When Ba2SO (P4/mmm) is calculated with r²SCAN+D3(BJ) (remark: doubtful: it includes the strain energy of another functional's geometry), the ΔE$_{mix}$ vs. Fm-3m BaO and Fm-3m BaS is 226.9 meV atom⁻¹.
We ran r²SCAN+D3(BJ) on Ba4 O1 S3 (Pm-3m) (remark: doubtful: it includes the strain energy of another functional's geometry) and found that its ΔE$_{mix}$ vs. Fm-3m BaO and Fm-3m BaS is 146.9 meV atom⁻¹.